First-principles data

Crystal; Method; Remark; Thermochemical threshold Eth(0 K) [eV]
electron-induced loss of a singly charged bromine cation from gas-phase IrBr3 leaving neutral IrBr2 and 2 free electrons; ωB97M-V//ωB97X-D3(BJ); not checked against measurements; 13.53
gas-phase dissociative electron attachment e⁻ + Te(NMe2)(OH) → Te(NMe2)⁻ + OH; CCSD(T)//ωB97X-D3(BJ); not checked against measurements; 1.12
formation of the IrO(OH)2⁺/O⁻ ion pair in electron collisions with free IrO2(OH)2 molecules; r2SCAN-D4//ωB97X-D3(BJ); not checked against measurements; 11.34
dissociative electron attachment to gas-phase CoCl(NH2) yielding Cl⁻ and Co(NH2); ωB97M-V//ωB97X-D3(BJ); "not checked against measurements; spin-contaminated"; 0.86
O-loss channel forming PtF2⁻ in DEA to gaseous PtOF2; PBE0-D3(BJ)//ωB97X-D3(BJ); not checked against measurements; -0.58
the gas-phase dissociative ionization e⁻ + BMe(OMe) → BMe + OCH3⁺ (rearranged) + 2 e⁻; PBE0-D3(BJ)//ωB97X-D3(BJ); not checked against measurements; 12.17
electron-induced loss of a singly charged fluorine cation from gas-phase CFBrI2 leaving neutral CBrI2 and 2 free electrons; B2GP-PLYP-D3(BJ)//ωB97X-D3(BJ); this method's mean absolute error is over its lab check's limit; 21.56
gas-phase electron-impact dissociative ionization e + AlH(OSiH3) → AlH⁺ + SiH3O + 2e; r2SCAN-D4//ωB97X-D3(BJ); not checked against measurements; 12.46